DFT results

Task: estimate the transition-state theory on r²SCAN+rVV10 (no better than guessing on published processes) result for the initial uptake of tetraisopropoxohafnium with no inhibitor on pair of bare Cu(111) and, as its reference, amorphous TiO2 with 4.1 OH/nm² (precursor pressure of 10 Pa) (remark: this method missed its lab check on sticking probabilities; first steps on ideal surfaces, not a film's selectivity; one patch of a glass that a learned potential made; this approach missed its lab check on selectivity; uptake on Cu(111) may be too high; uptake on TiO2 may be too high).
Answer: log10 of the Cu(111)/TiO2 uptake rate ratio at 350 °C 0.0